{"formula": "ordered Sc₀.₅In₀.₅N", "sg": "P3m1", "case": "(1,1) superlattice", "xc": "PBEsol", "K_0 [GPa]": 139}
{"formula": "Ni₂PtPdCo₂", "sg": "P3m1", "case": "(2,2) superlattice", "xc": "PET-OMat-S (machine-learned potential)", "formation energy from the elements [eV per atom]": 0.03}
{"formula": "Ta2CN", "sg": "P-62m", "case": "1 + 1 superlattice", "xc": "LAK", "mean density of states in a window of roughly ±0.4 eV centred on E_F [states/eV per atom]": 0.297}
{"formula": "SnIn₃Cu₂Au₂", "sg": "Pmm2", "xc": "PET-OMAD-S (machine-learned potential)", "volume [Å³ per atom]": 19.1}